First-principles data

Sr$_2$ZnN$_2$ (001) on a Sm$_2$O$_2$S (01-11) substrate by r2SCAN+rVV10 with HSE06 band edges (remark: 4f levels left out) -> E$_v$(Sr$_2$ZnN$_2$) - E$_v$(Sm$_2$O$_2$S) 1.76 eV, E$_c$(Sr$_2$ZnN$_2$) - E$_c$(Sm$_2$O$_2$S) -0.554 eV